DFT results

phonons at Γ and the response to a field (r2SCAN) gives Mo2SbAs3O12 in Pm (temperature: 900, bands: hse06, carriers: electrons, doping: 19) a static permittivity, as AMSET was given it of 12.1 and a polar phonon's effective energy of 73 meV.

phonons at Γ and the response to a field (r2SCAN+rVV10) predicts that CaBi2Se4 in R-3m has a static permittivity, as AMSET was given it of 33.3 and a polar phonon's effective energy of 21 meV.

phonons at Γ and the response to a field (r2SCAN+U) gives karrooite (MgTi2O5) in Cmcm, no. 63 a static permittivity, as AMSET was given it of 21.2 and a polar phonon's effective energy of 84 meV.

phonons at Γ and the response to a field (r2SCAN+U) predicts that W3TeO12 in P1, no. 1 has a static permittivity, as AMSET was given it of 30.8 and a polar phonon's effective energy of 77 meV.

phonons at Γ and the response to a field (r2SCAN+rVV10) predicts that BiInSe3 in R3m has a static permittivity, as AMSET was given it of 38.6 and a polar phonon's effective energy of 20 meV.

phonons at Γ and the response to a field (r2SCAN+rVV10) gives wurtzite CdS in P63mc, no. 186 a static permittivity, as AMSET was given it of 8.7 and a polar phonon's effective energy of 37 meV.

phonons at Γ and the response to a field (r2SCAN+rVV10) predicts that AgGa2AsSe2 in I-4m2, no. 119 has a static permittivity, as AMSET was given it of 12.0 and a polar phonon's effective energy of 25 meV.

phonons at Γ and the response to a field (r2SCAN+rVV10) gives HfSe2 in P-3m1, no. 164 (temperature: 600, bands: hse06, carriers: electrons, doping: 19) a static permittivity, as AMSET was given it of 31.3 and a polar phonon's effective energy of 26 meV.

phonons at Γ and the response to a field (r2SCAN+rVV10) predicts that CaPb3Te4 in R-3m, no. 166 (temperature: 600, bands: hse06, carriers: holes, doping: 19) has a static permittivity, as AMSET was given it of 67.7 and a polar phonon's effective energy of 16 meV.

phonons at Γ and the response to a field (r2SCAN) predicts that Sr3BiN in Pm-3m, no. 221 has a static permittivity, as AMSET was given it of 29.3 and a polar phonon's effective energy of 29 meV.

phonons at Γ and the response to a field (r2SCAN+rVV10) predicts that spinel ZnSc2O4 has a static permittivity, as AMSET was given it of 15.1 and a polar phonon's effective energy of 78 meV.

phonons at Γ and the response to a field (r2SCAN+rVV10) predicts that CdZn2Te3 in Imm2, no. 44 (temperature: 900, bands: hse06, carriers: holes, doping: 19) has a static permittivity, as AMSET was given it of 10.5 and a polar phonon's effective energy of 23 meV.